Computed values

Q: What does optB88-vdW on rev-vdW-DF2 geometries give for an ordered monolayer of the thiol C4H10S (R-SH → RS* + ½ H2, R = butyl) on adsorbate-free Co(0001) surface (molecules packed at 5.44 per nm², 2 to a cell) (remark: not checked against measurements; uncertain by about 0.2 μB)?
A: The spin moment change Δm_s of the FM slab on coating is -0.4 μB per molecule.

Task: estimate the RPBE//rev-vdW-DF2 result for Al(CH2CHCH2)(N(CH3)2)2 adsorbed at the IrAl(110) facet with mixed aluminum and iridium termination (remark: the same calculation in rev-vdW-DF2 missed its lab check on binding energies).
Answer: free energy of adsorption with harmonic vibrational contributions at 200 °C and 10 Pa 0.32 eV, free energy of adsorption with harmonic vibrational contributions at 300 °C and 10 Pa 0.68 eV and free energy of adsorption with harmonic vibrational contributions at 400 °C and 10 Pa 1.04 eV

Q: What does HSE06 on r2SCAN geometries give for a Ga atom (bonded to 4 O; 2.65 Å from the defect) at interstitial H (charge -1; as a hydroxyl; nearest metals Zn at 2.5 Å, Ga at 2.7 Å, Zn at 2.7 Å, In at 2.8 Å and Zn at 2.8 Å) in a-InGaZnO4 (remark: such values missed their lab check; a learned potential made the glass; metals trap two of the electrons, and in HSE06 such forms are almost never as stable as charge +1; includes a lasting rearrangement of the glass)?
A: The ⁷¹Ga QCC (C_Q) is -15.1 MHz.

Task: estimate the r2SCAN-D4//ωB97X-D3(BJ) result for the gas-phase dissociation ZnMe(NiPr2) → ZnMe + NiPr2 (remark: not checked against measurements).
Answer: D_0 2.91 eV

Q: What does HISS give for an O vacancy with added H near the interface of amorphous SiO2 on amorphous InGaZnO4 (model 2) (3.4 Å into the amorphous InGaZnO4 from interface 2) (remark: one site in one model; includes a wider rearrangement of the stack; a lower structure may be missing; the passivant doesn't stay bonded at the defect; not checked against measurements)?
A: The energy required to remove the H atom to a free neutral atom at fixed defect charge +2 is 2.99 eV.

Task: estimate the r2SCAN ΔSCF on r2SCAN+rVV10 geometries result for a surface W atom (bonded to 10 W, and to O of the adsorbate; level with the adsorbate-free surface's top heavy atom; one of 4 alike) beside reacted O2 (split into 2 × O (on W)) on bare W(110) slab (areal coverage of 0.88 per square nanometer) (remark: its lab check passed, but had no case like this; other products may be lower).
Answer: BE(W 4f7/2) relative to the Fermi edge with single-line experimental calibration 31.43 eV, ΔE_B(W 4f7/2) relative to the substrate line 0.04 eV, initial-state part of BE(W 4f7/2) − BE(substrate W 4f7/2) 0.21 eV and relaxation contribution to the W 4f7/2 chemical shift with respect to the substrate peak -0.17 eV

Q: What does GGA-PBEsol give for the band of the antisymmetric C-H stretch of CH3 bonded to Si (6 modes per cell) at the reacting site after the step Si-H* + SiMe3(NMe2) → Si-SiMe3* + HNMe2 on H-terminated Si(111) (one H per surface Si atom) (supercell cross-section 1.2 nm²) (remark: not checked against measurements; the product may have lower forms; rough, from few k-points)?
A: The IR band intensity per simulation cell (sum over both field directions parallel to the surface) is 24 km/mol.

Task: estimate the r²SCAN result for an N vacancy near the SiO2/polar-GaN interfaces (1.3 Å into GaN from interface 1, Ga-polarity (0001) face of GaN touching SiO2, 4 bonds to Ga) (remark: one site in one model; one charge is only metastable; the same calculation in HSE06 missed its lab check).
Answer: ε(-2/-3) − E_VBM, GaN 3.56 eV

Task: estimate the HSE06 (partly with r2SCAN force constants) + T-matrix and Boltzmann transport result for the point defect Cu_Si in 3C-silicon carbide (neutral defect with 3 unpaired electrons, concentration 1 × 10²⁰ cm⁻³, T = 300 K, RTA) (remark: the same calculation in r2SCAN missed its lab check; leaves out scattering by the defect's spin or reorientation; may not be converged in the phonon mesh; from a small supercell, whose images affect the defect strongly).
Answer: phonon frequency at 50% cumulative lattice thermal conductivity 2.2 THz and phonon mean free path ℓ at which the normalised accumulated κ is 50% 2300 nm

Task: estimate the r²SCAN result for an O atom (bonded to 1 In and 2 Ga at 1.83 to 2.26 Å) in non-crystalline In–Ga–Zn oxide with [In]:[Ga]:[Zn] = 1:1:2 (quenched sample no. 2, free of defects) (remark: such values missed their lab check; a learned potential made the glass).
Answer: ¹⁷O QCC (C_Q) 5.56 MHz and η (EFG) 0.53

Q: What does r²SCAN give for Cl_i in a-In-Ga-O (In:Ga = 1:2) (charge -1, as a chloride ion, with Cl bonded to Ga at 2.46 Å, Ga at 2.47 Å, In at 2.88 Å) (remark: a learned potential made the glass)?
A: The highest harmonic LVM wavenumber of the defect in a rigid host is 258 cm^-1 and the net Bader charge of that chlorine atom is -0.68 e.

Q: What does rev-vdW-DF2 give for layer of C adatoms on the Al-terminated (001) surface of θ-phase CuAl2 (cell cross-section 1.46 nm^2)?
A: The Φ at 0.7 adsorbates per nm² is 4.08 eV and the mean Bader partial charge summed over each adsorbate, at 0.7 adsorbates per square nanometer is -2.55 e.